wet-etch step in which aqueous H3O⁺ hydrolyzes the Si-C bond of a Si(OH)3-CH2CH2SiH3 cluster representing SiC or SiCO, 3 further explicit waters, etchant at 1 mol/L, dissociative path / ωB97M-V/SMD//B3LYP-D4 (remark: this method missed its lab check; no saddle was found, so a constrained structure stands in for it; probably too high, as the hydronium must stay beside the bond) / electronic energy of the second transition state relative to the separated reactants (Si-O forms and H transfer) 58.4 kJ/mol
reaction in water in which the HO2⁻ anion oxidizes the Ge–H bond of the Ge cluster model Ge(GeH3)(OH)2-H, 3 further explicit waters, etchant at 1 mol/L, multistep oxidation / ωB97M-V/SMD//B3LYP-D4 (remark: this method missed its lab check; probably too high, as this functional overestimates saddles with a long O-O bond) / electronic energy of the second transition state relative to the separated reactants (H-O forms, Ge-H breaks and O-O breaks) 50.8 kJ/mol
the aqueous cleavage of the B-F bond of [B(OH)F2-F]⁻ by water (helped by HF), 3 further explicit waters, etchant at 1 mol/L, dissociative path / ωB97M-V/SMD//B3LYP-D4 (remark: this method missed its lab check; no saddle was found, so a constrained structure stands in for it) / TS2 electronic energy referenced to the free reactants (B-O bond-forming step) 33.6 kJ/mol
oxidation of the Ge–H bond in the Ge cluster model GeH(GeH3)F-H by H2O2 in aqueous solution, 3 further explicit waters, etchant at 1 mol/L, multistep oxidation / ωB97M-V/SMD//B3LYP-D4 (remark: this method missed its lab check; probably too high, as this functional overestimates saddles with a long O-O bond) / electronic energy of the second transition state relative to the separated reactants (H-O forms, Ge-H breaks and O-O breaks) 91.2 kJ/mol
Ge-O bond breaking by acid hydrolysis (H3O⁺, aqueous) in the GeH2(SiH3)-OH cluster model of SiGe, 3 further explicit waters, etchant at 1 mol/L, associative path / ωB97M-V/SMD//B3LYP-D4 (remark: this method missed its lab check; no saddle was found, so a constrained structure stands in for it) / electronic energy of the second transition state (Ge–O bond breaking) with respect to the isolated reactants -26.9 kJ/mol
H3O⁺-assisted Si–O bond scission by aqueous HF in the SiF3–OB(OH)2 cluster model of borosilicate glass, 3 further explicit waters, etchant at 1 mol/L, its parts already together, associative path / ωB97M-V/SMD//B3LYP-D4 (remark: this method missed its lab check; a structure keeps a stray imaginary mode) / electronic energy of the second transition state relative to the separated reactants (Si-O forms and H transfer) -37.3 kJ/mol
the aqueous cleavage of the Si-O bond of Si(OH)2F-OSiH3 (a cluster model of SiO2) by water (helped by F⁻), 3 further explicit waters, etchant at 1 mol/L, associative path / ωB97M-V/SMD//B3LYP-D4 (remark: this method missed its lab check; the vibrations don't confirm a saddle) / electronic energy of the second saddle point (H transfer) relative to the separated-reactant asymptote -37.7 kJ/mol
cleavage of the Si–Ge bond by aqueous HF2⁻ in the SiH3-GeH3 cluster model of SiGe, 3 further explicit waters, etchant at 1 mol/L, associative path / ωB97M-V/SMD//B3LYP-D4 (remark: this method missed its lab check; no saddle was found, so a constrained structure stands in for it) / electronic energy of the second transition state (Si–Ge bond breaking) with respect to the isolated reactants 22.6 kJ/mol
wet-chemical oxidation of the Ge-Ge bond in a GeH2F-GeH3 cluster representing germanium by aqueous HO2⁻, 3 further explicit waters, etchant at 1 mol/L, multistep oxidation / ωB97M-V/SMD//B3LYP-D4 (remark: this method missed its lab check; probably too high, as this functional overestimates saddles with a long O-O bond) / electronic energy of the second transition state relative to the separated reactants (Ge-O forms, Ge-Ge breaks and O-O breaks) 21.6 kJ/mol
aqueous-phase Si–O bond scission by H3PO4 in the Si model cluster SiH2(SiH3)-OH, 3 further explicit waters, etchant at 1 mol/L, associative path / ωB97M-V/SMD//B3LYP-D4 (remark: this method missed its lab check; no saddle was found, so a constrained structure stands in for it) / electronic energy of the second transition state (Si–O bond breaking) with respect to the isolated reactants -15.7 kJ/mol
aqueous cleavage of the Si-Si bond of SiF-Si across the dimer of a nine-atom cage cut from Si(100) and capped with H (a cluster model of silicon) by F⁻, 3 further explicit waters, etchant at 1 mol/L, associative path / ωB97M-V/SMD//B3LYP-D4 (remark: this method missed its lab check; no saddle was found, so a constrained structure stands in for it) / electronic energy change from the separated reactants to the second transition state, in which the Si–Si bond is cleaved -33.8 kJ/mol / electronic energy of TS3 (Si–O bond formation) relative to separated reactants -34.5 kJ/mol
neutral aqueous hydrolysis of SiH(GeH3)(SiH3)–GeH3 (a cluster mimicking SiGe) at the Si–Ge bond, 3 further explicit waters, in pure water, associative path / ωB97M-V/SMD//B3LYP-D4 (remark: this method missed its lab check; no saddle was found, so a constrained structure stands in for it) / electronic energy of the second transition state (Si–Ge bond breaking) with respect to the isolated reactants 84.4 kJ/mol
aqueous-phase scission of the molybdenum–oxygen bond in MoO2(OH)-OMoO2OH (a molecular model for MoO3) by H2SO4, 3 further explicit waters, etchant at 1 mol/L, its parts already together, a path on which the metal first binds the new group / ωB97M-V/SMD//B3LYP-D4 (remark: this method missed its lab check; no saddle was found, so a constrained structure stands in for it; includes the metal's uptake of water; the metal may hold too few waters; forms with a further bridge, which can be much lower, were left out) / electronic energy of the second transition state (Mo–O bond breaking) with respect to the isolated reactants -27.7 kJ/mol
the aqueous cleavage of the Si-Ge bond of SiH2(GeH3)-GeH3 (a cluster model of SiGe) by HF2⁻ with NH4⁺, 3 further explicit waters, etchant at 1 mol/L, its parts already together, associative path / ωB97M-V/SMD//B3LYP-D4 (remark: this method missed its lab check; no saddle was found, so a constrained structure stands in for it) / electronic energy of the second transition state (Si–Ge bond breaking) with respect to the isolated reactants 40.2 kJ/mol / electronic energy of the third transition state relative to the separated reactants (Si-F forms and H transfer) 40.2 kJ/mol
aqueous reaction of the H2PO4⁻ anion with Zn(OH)(H2O)2-OZn(OH)(H2O)2 (a model cluster for oxides of In, Ga, Zn or Sn, including IGZO and ITO) that breaks the Zn-O bond, 3 further explicit waters, etchant at 1 mol/L, a path on which the metal first binds the new group / ωB97M-V/SMD//B3LYP-D4 (remark: this method missed its lab check; no saddle was found, so a constrained structure stands in for it; includes the metal's uptake of water; the metal may hold too few waters; forms with a further bridge, which can be much lower, were left out) / TS2 electronic energy referenced to the free reactants (Zn-O bond-forming step) -90.4 kJ/mol